GGA-PBEsol run on SnPbGe4Si10 [Amm2] finished: hole mass (harmonic mean over directions) = 0.137 m_e, shear modulus (Hill average) = 50.67 GPa, Young's modulus (Hill average) = 124.7 GPa, highest zone-centre vibration of the computed cell = 481.5 cm⁻¹, median energy of the optical transitions = 3.253 eV, energy of mixing from SnGe2Si5 and PbGe2Si5 in the I-42m structure = 0.364 meV/atom
SOGGA run on Al6As3P2Sb [P3m1], Ge atom occupying an As lattice site (site 3 of 3), 1 in 9 finished: substitution energy = 1.39 eV
GGA-PBEsol run on GeN2Sr(001) [P2_1/c], 5.2 Å film finished: ionization energy = 3.40 eV
DFT-LDA run on Au3In8Pd2(100) [Cmmm], 9.2 Å film finished: density of states within about 0.2 eV of the Fermi level = 0.410 states/eV per atom